DFT results

We ran ωB97X-D3(BJ) on the gas-phase reaction HfI4 + Si(OH)(NH2)3 → Hf(OSi(NH2)3)I3 + HI (second reactant: a molecular model of a silanol on nitride; surface modeled: silicon nitride) (remark: another of the model's groups binds in the highest saddle, which may lie too low) and found that its entropy change from separated reactants to the transition state on the singlet potential energy surface at 298 K and 1 bar is -192.4 J/(mol K) and its ZPE contribution to ΔH‡ relative to the separated reactants on the singlet surface is -8.1 kJ/mol.
When the Cuᵢ defect in anatase TiO₂ is calculated with HSE06 (remark: a lower state may be missing; less sure for a partly filled d or f shell; the host's gap is unsure; this method missed its lab check), the triple donor level (3+/2+) above Ev is 1.30 eV, the triple donor level (3+/2+) below Ec is 2.39 eV, the double donor level (2+/+) above Ev is 3.14 eV and the double donor level (2+/+) below Ec is 0.55 eV.
When H interstitial near the nitrided SiO₂/4H-SiC interface on the polar faces (1.0 Å into the 4H-SiC from interface 1, the Si face, (0001), of 4H-SiC against nitrided SiO2, bonded to 1 C + 1 Si at charge +1, bonded to 2 Si at charge -1) is calculated with HSE06 (remark: one site in one model; its depth differs with its charge; this method missed its lab check; includes rebonding), the ΔQ = (Σ mi ΔR_i²)^½ between charge states +1 and -1 is 4.6 amu^½ Å.
We ran B2GP-PLYP-D3(BJ)//ωB97X-D3(BJ) on the gas-phase dissociative ionization e⁻ + GeH2Ph → GeHPh⁺ + H + 2 e⁻ (remark: not checked against measurements) and found that its 0 K thermochemical limit for the reaction is 10.15 eV.
When Ru solute in Hf in P6₃/mmc is calculated with optB86b-vdW on r2SCAN geometries (remark: the same calculation in r2SCAN missed its lab check on differences between solutes), the activation energy for vacancy-mediated diffusion at equilibrium, referenced to the most stable site is 2.98 eV.
When an O atom (bonded to 2 Si at 1.62 to 1.63 Å with an angle of 145°; 2.6 Å from the defect's centre; 1.5 Å into the amorphous SiO2 from the interface) at an O vacancy with added F (charge +1; 1.8 Å into the amorphous SiO2 from the interface) in a stack of SiO₂/Si₀.₇₅Ge₀.₂₅(001) system with the in-plane lattice parameter fixed to that of Si is calculated with HSE06 ΔSCF (remark: atoms' shifts narrowly missed their lab check; one small model of the interface; the alloy is an ordered stand-in), the O 1s chemical shift from the average binding energy in the bulk-like region of the amorphous SiO₂ in the absence of the defect is 0.17 eV.
When the O⁻ + HfO⁺ ion-pair channel of gas-phase HfO₂ under electron impact is calculated with B2GP-PLYP-D3(BJ)//ωB97X-D3(BJ) (remark: not checked against measurements), the 0 K thermochemical limit for the reaction is 11.84 eV.
When interstitial Cl in amorphous In-Ga oxide (In:Ga = 1:2) (at a site where it rests at charge -1 as a chloride ion, with Cl bonded to Ga at 2.38 Å, In at 2.55 Å, In at 2.75 Å, Fermi level at the conduction band minimum, against ½Cl2) is calculated with HSE06 (relaxed in HSE06) (remark: a learned potential made the glass; not checked against measurements; one site in one model; includes a lasting rearrangement of the glass), the defect formation energy, q = -1 is -0.57 eV.
We ran LDA on tetragonal (P42/nmc) ZrO2 with Gd on 12.5% of the cation sites, Ti on 6.25% of the cation sites and compensating vacancies on 3.12% of the O sites (stress-free, one quasi-random Zr26Gd4Ti2O62 cell) (remark: not checked against measurements; the cell is held, and may deform if free) and found that its ⟨ε∞⟩ is 5.52.
When gaseous SF4Br (name: bromotetrafluorosulfur) is calculated with PBE0-D3(BJ)//ωB97X-D3(BJ) (remark: not checked against measurements; a species has a lower, rearranged form; the neutral has a lower form), the first vertical ionization energy is 11.07 eV, the adiabatic IP (cation fragments into a weakly bound complex) is 8.83 eV, the E(neutral) − E(anion) with both at the neutral equilibrium geometry is 2.40 eV and the electron affinity E(optimized neutral) − E(optimized anion) is 4.69 eV.
We ran HSE06-D3(BJ)//r2SCAN+rVV10 on the reaction O-Ru(EtCp)* + H2O → O-Ru(OH)* + EtCpH (co-reactant's ligand exchange; following O-H* + Ru(EtCp)(dmpd) → O-Ru(EtCp)* + Hdmpd; the grafted Ru is bonded to one O and one OH of the surface; dmpd = 2,4-dimethylpentadienyl) on SiO₂(101) surface (α-cristobalite) bearing 4.9 OH/nm² as single silanols (A = 1.63 nm² per surface cell) (remark: r2SCAN+rVV10 missed its lab check on barriers; a lower path may exist; a spin crossing wasn't calculated) and found that its Ea (relative to the adsorbed state) is 1.32 eV, its ΔETS with reactants at infinite separation as reference is 0.44 eV, its reverse activation energy from an intermediate is 0.36 eV and its energetic span δE, max(Ej − Ei) with state j after state i, desorption included is 3.79 eV.
We ran LDA on r2SCAN geometries on the (111) intrinsic stacking fault in zinc sulfide ZnS in F-43m (3% tensile strain normal to the plane, including the work done against the constant normal stress) and found that its change in electron potential energy across the fault in the direction of the cation face is 0.004 eV.
We ran ωB97M-V//ωB97X-D3(BJ) on the gas-phase dissociation Ru(CO)3(thf) → Ru(CO)2(thf) + CO (thf: tetrahydrofuran) (remark: not checked against measurements) and found that its energy required to break the bond at T = 0 K is 1.46 eV.
We ran PBE0-D3(BJ)//ωB97X-D3(BJ) on the gas-phase dissociative ionization e⁻ + Ta(NtBu)Br2 → TaBr2⁺ + NtBu + 2 e⁻ (remark: not checked against measurements) and found that its 0 K thermochemical limit for the reaction is 13.65 eV.
We ran PBEsol on the B step (close-packed, with a triangular microfacet) on the (111) surface of Rh in Fm-3m (unreconstructed, one layer high, from the vicinal (775) surface with terraces 14.6 Å wide, for the Rh atom with 7 neighbours within 3.20 Å) and found that its atomic shift from the bulk-truncated position perpendicular to the vicinal plane (positive toward the vacuum) is -0.10 angstrom, its average bond length change relative to bulk is -1.9 % and its occupied d-band center relative to the Fermi level is -2.34 eV.
We ran r2SCAN on r2SCAN+rVV10 geometries on an O atom (bonded to 3 Mo of the surface) of reacted MeSO3H (split into CH3OS (on Mo), O (on Mo) and OH (on Mo)) on bare Mo(110) (coverage 0.89 per nm²) (remark: other products may be lower) and found that its ground-state Bader charge of O is -1.12 e, its Q_Bader of O (final state, incl. core-hole charge) is -0.77 e and its increase in the adsorbate's Bader electron population with the core hole (an overestimate of the charge transfer) is 0.69.
When the 11 O atoms (those within 4 Å of the defect) at an O vacancy (charge +2; the missing O was bonded to 2 In, 1 Ga and 1 Zn; nearest metals In at 2.4 Å, In at 2.5 Å, Zn at 2.5 Å, Ga at 2.9 Å and Ga at 3.4 Å) in a-InGaZnO₄ model prepared by cooling at 3 K/ps is calculated with r2SCAN (remark: not checked against measurements; a learned potential made the glass; without the cell's charged background, about 0.2 eV higher per unit of positive charge), the average initial-state O 1s core-level binding energy shift relative to the same atoms in the defect-free structure is 0.06 eV.
When an Al atom (bonded to 4 O at 1.75 to 1.77 Å; 3.8 Å into the amorphous Al2O3 from the interface) in a stack of orthorhombic HfO2(100) on amorphous Al2O3 is calculated with HSE06 (remark: one small model of the interface), the ground-state intrinsic atomic orbital (IAO) charge on the aluminum atom is 1.37 e.
When P21/c-phase ZrO₂ doped with silicon (3.12% of cations) and containing uncompensated oxygen vacancies (1.56% of oxygen sites) (zero external stress, random alloy modelled by one Zr₃₁SiO₆₃ SQS) is calculated with HSE06 on r2SCAN+rVV10 geometries (remark: not checked against measurements), the highest occupied electronic level measured from that of the polar Pca2_1 structure, with energies lined up at the anions is -0.20 eV and the CBM relative to the polar Pca21 phase's CBM, anion-aligned is -0.22 eV.
When the Sc_C defect in diamond (C) (lowest-energy configuration for each charge state) is calculated with r2SCAN, the relaxation volume in charge state 0 is 13.2 Å3, the (dE_f/dε_∥)_min over orientations, (001) biaxial strain, tension positive, q = 0 is -702 meV/%, the upper bound over defect orientations of the formation energy change per unit tensile biaxial strain in the (001) plane, defect charge 0 is -642 meV/%, the strain sensitivity of the defect formation energy under [110] uniaxial tensile stress, signed minimum over orientations (q = 0) is -480 meV/% and the dE_f/dε for uniaxial stress ∥ [110] (ε > 0 in tension, q = 0, max. over orientations) is -213 meV/%.
We ran r2SCAN+rVV10 on H₂S on non-crystalline HfO₂ with 6.7 F per nm² (molecular adsorption, coverage 0.84 nm⁻²) (remark: one small patch, and a learned potential made the glass; the surface is metastable, as it has a lower form) and found that its length of the shortest adsorbate-to-surface S-Hf bond is 2.80 angstrom and its largest Δd(S-H) on adsorption is 0.006 angstrom.
We ran optB88-vdW on rev-vdW-DF2 geometries on an ordered monolayer of the thiol C12H26S (R-SH → RS* + ½ H2, R = dodecyl) on adsorbate-free Au(111) surface (remark: this kind of calculation missed its lab check; without the metal adatoms that real thiolates bind; without the herringbone reconstruction) and found that its most stable coverage by energy per molecule (among 3.92, 4.58 and 5.49) is 4.58 molecules/nm².
When V_O with added Cl near the a-HfO₂/a-In₂O₃ interface (2.0 Å deep in a-HfO₂, measured from interface 1) is calculated with r2SCAN (remark: one site in one model; a lower structure may be missing; includes a wider rearrangement of the stack; not checked against measurements), the chlorine binding energy (positive when bound, relative to the free atom) for EF at the top of the valence band of amorphous In₂O₃ is 1.83 eV and the detachment energy of chlorine as a free atom when the Fermi level lies at midgap of amorphous In₂O₃ is 1.27 eV.
We ran r2SCAN-D4//ωB97X-D3(BJ) on the dissociative attachment of a free electron to ZnH₂ (gas phase, products ZnH⁻ and H) (remark: not checked against measurements) and found that its 0 K thermochemical limit for the reaction is 2.54 eV.
We ran LAK on r2SCAN geometries on a Zn atom (bonded to 3 O and 2 H; to 4 O without the defect; 1.83 Å from the defect) at an O vacancy holding two H (charge 0; as two H on metals; the missing O was bonded to 1 In and 3 Zn; nearest metals Zn at 1.9 Å, Zn at 1.9 Å, In at 2.1 Å, Zn at 2.2 Å and In at 3.6 Å) in amorphous mixed oxide of indium, gallium and zinc in the atomic proportions 5:1:6 (remark: such values missed their lab check; a learned potential made the glass) and found that its ⁶⁷Zn NQCC (C_Q) is 25.8 MHz.
We ran RPBE//rev-vdW-DF2 on the rhodium fluoride RhF₅ in P2₁/c (remark: not checked against measurements; open d shells are described poorly without a U) and found that its ΔHf(298 K) from Rh(s) and F₂(g, 1 bar), harmonic approximation is -1.266 eV/atom.
When an isolated pair of neutral S and Hg atoms (lowest electronic state found, head-on collision, by centre-of-mass energy) is calculated with scalar-relativistic MP2 (remark: not checked against measurements; less sure, as one determinant describes the pair poorly), the distance of closest approach r0 at E = 1000 eV is 0.605 angstrom.
When gaseous TiHF3 (name: trifluorohydridotitanium) is calculated with ωB97X-D3(BJ), the titanium–hydrogen distance is 1.666 angstrom, the centre-to-ligand Ti–F distance is 1.745 angstrom, the F–Ti–F angle is 113 deg and the F–Ti–H interatomic angle is 105 deg.
When interstitial hydrogen in amorphous indium gallium zinc oxide (In:Ga:Zn = 1:4:1) (Fermi energy at EC, chemical potential set by ½H₂) is calculated with r2SCAN (remark: a learned potential made the glass; the activation energy is too high, to judge by measurements), the σ(E_f,min + Em,LR) over samples, q = +1 is 0.10 eV.
We ran transition-state theory on RPBE on a lone Mo adatom on the Bi-alloyed Co(0001) surface, with Bi in 25% of top-layer sites (remark: not checked against measurements; the adatom is metastable, as it's lower once it enters or rearranges the surface; the added element's arrangement is assumed) and found that its adatom hop rate per path along the easy diffusion direction at 25 °C is 8.2 s⁻¹, its adatom hop rate per path along the easy diffusion direction at 100 °C is 1600 s⁻¹, its adatom hop rate per path along the easy diffusion direction at 250 °C is 680000 s⁻¹ and its adatom hop rate per path along the easy diffusion direction at 400 °C is 1.9e+07 s⁻¹.
We ran binary-encounter-Bethe (BEB) theory on Hartree-Fock orbitals with an ωB97M-V threshold on gaseous TeH(NCO) (name: hydrido(isocyanato)tellurium) (remark: not checked against measurements) and found that its electron-impact ionisation rate coefficient for Maxwellian electrons at kT = 2 eV is 3.9e-16 m³/s, its electron-impact ionisation rate coefficient for Maxwellian electrons at kT = 3 eV is 2.6e-15 m³/s, its electron-impact ionisation rate coefficient for Maxwellian electrons at kT = 5 eV is 1.4e-14 m³/s and its electron-impact ionisation rate coefficient for Maxwellian electrons at kT = 10 eV is 6.7e-14 m³/s.
When Ti-doped tetragonal Hf₀.₅Zr₀.₅O₂ (P42/nmc) with 3.12% of the cation sites substituted (zero external stress, random alloy modelled by one Zr₁₆Hf₁₅TiO₆₄ SQS) is calculated with HSE06 on r2SCAN+rVV10 geometries (remark: not checked against measurements), the theoretical E_gap (counting any defect levels) is 5.23 eV.